Calculated properties

transition-state theory on r2SCAN+rVV10 gives a single Mg adatom at a close-packed step of Pt(100) (remark: this method missed its lab check on barriers; the program warned about an electronic state; the prefactor is assumed, and may be tenfold off) an exchange-mediated step-descent rate per path, 25 °C of 8.9e-07 s⁻¹, an exchange-mediated step-descent rate per path, 100 °C of 0.0053 s⁻¹, an exchange-mediated step-descent rate per path, 250 °C of 110 s⁻¹ and an exchange-mediated step-descent rate per path, 400 °C of 26000 s⁻¹.
transition-state theory on RPBE with r2SCAN+rVV10's prefactor predicts that a single Rh adatom at a B step (with a triangular microfacet) of Ag(111) (remark: the same calculation in r2SCAN+rVV10 missed its lab check on barriers; the adatom is metastable, as it's lower once it enters or rearranges the surface; the prefactor is assumed, and may be tenfold off; only a scale, as the barrier is under 3 kT) has an exchange-mediated step-descent rate per path, 25 °C of 1.7e+12 s⁻¹, an exchange-mediated step-descent rate per path, 100 °C of 1.8e+12 s⁻¹, an exchange-mediated step-descent rate per path, 250 °C of 1.9e+12 s⁻¹ and an exchange-mediated step-descent rate per path, 400 °C of 1.9e+12 s⁻¹.
transition-state theory on r2SCAN+rVV10 with PBEsol's prefactor gives one Nb adatom at the triangular-microfaceted B step of the Pd(111) surface (remark: this method missed its lab check on barriers; the adatom is metastable, as it's lower once it enters or rearranges the surface; the slab's magnetism may be an artefact; the prefactor is assumed, and may be tenfold off; only a scale, as the barrier is under 3 kT) an exchange-mediated step-descent rate per path, 250 °C of 2.6e+11 s⁻¹ and an exchange-mediated step-descent rate per path, 400 °C of 4.8e+11 s⁻¹.
transition-state theory on RPBE with PBEsol's prefactor gives one Rh adatom at the triangular-microfaceted B step of the Ru(0001) surface (remark: the same calculation in r2SCAN+rVV10 missed its lab check on barriers; the prefactor is assumed, and may be tenfold off) an exchange-mediated step-descent rate per path, 400 °C of 1.1e+07 s⁻¹.